Calculated properties

| Compound | Space group | Method | Result |
|---|---|---|---|
| Ba2H3I | P-3m1, trigonal | r2SCAN | density 4.71 g/cm³; energy above competing phases -13 meV/atom; cohesive energy 3.11 eV/atom |
| Zn2SbI | I-42d, tetragonal | r²SCAN+rVV10 | hole mass in the heaviest direction 0.86 mₑ; holes' distance to the next band at their edge 0.39 eV; electrons' least distance to the next band, among the states near their edge 0.77 eV; holes' least distance to the next band, among the states near their edge 0.00 eV; distance from the electrons' edge to the other spin's 0.00 eV; distance from the holes' edge to the other spin's 0.00 eV |